Computed values

Ca2Ni2Zn(100) (Immm) (6.1 Å thick layer) was studied in r2SCAN+rVV10, where its surface energy γ equals 1.18 J/m2.